Computed values

| compound | space group | case | theory | result |
|---|---|---|---|---|
| IrTi5 | Cmmm | - | r2SCAN | D_calc 7.379 g/cc; ⟨dNN⟩ 2.688 Å; lattice parameter along the a axis 4.497 Å; lattice constant b 13.97 Å; length of lattice vector c 3.091 Å; Ir-site bond length averaged over the 8 nearest neighbours 2.681 Å |
| RhSrNaF6 | P312 | - | r2SCAN | static dielectric constant κ 7.0 |
| Li3Cs2I5 | C2/m | - | PBEsol | lowest Γ-point phonon frequency excluding acoustic modes (imaginary reported as negative) 28.43 cm⁻¹; one-third of the trace of the high-frequency dielectric tensor 3.424; directionally averaged long-wavelength refractive index 1.851 |
| Al2IrPt | I-4m2 | - | vdW-DF | mean atomic volume 15.1 A^3/atom |
| Li3K3P2 | R-3m | - | r2SCAN+D4 | static dielectric constant κ 13.9 |
| Ga2Pt2ScMg | P-3m1 | - | r2SCAN | mean atomic volume 16.7 A^3/atom |
| Zr2SSeTe2 | P3m1 | -0.5% uniaxial strain along [11-20] | HSE06+D3(BJ) | mean atomic volume 25.2 A^3/atom |
| AlB2-type magnesium diboride | - | - | r2SCAN | lowest Γ-point phonon frequency excluding acoustic modes (imaginary reported as negative) 340.9 cm⁻¹ |